Simulation summary

compound; case; theory; remark; result
a-In-Ga-O (cation ratio In:Ga = 1:5); "O atom (bonded to 1 In and 2 Ga; 3.16 Å from the defect) at interstitial H (charge -1; as a hydroxyl; nearest metals Ga at 2.4 Å, Ga at 2.4 Å, In at 2.5 Å, In at 2.6 Å and Ga at 3.0 Å)"; LAK on r2SCAN geometries; "such values missed their lab check; a learned potential made the glass; metals trap two of the electrons, and in HSE06 such forms are almost never as stable as charge +1"; quadrupole coupling C_Q of ¹⁷O 2.97 MHz
amorphous InGaZnO4 of low density (5.53 g/cm³); "O atom (bonded to 1 In, 2 Ga and 1 Zn; 3.81 Å from the defect) at interstitial H (charge +1; as a hydroxyl; nearest metals Ga at 2.3 Å, Zn at 2.6 Å, Zn at 2.7 Å, Ga at 2.9 Å and In at 3.1 Å)"; DFT (r2SCAN); "such values missed their lab check; a learned potential made the glass; the sign means little, as η is near 1"; "quadrupole coupling C_Q of ¹⁷O 2.42 MHz; field-gradient asymmetry η 1"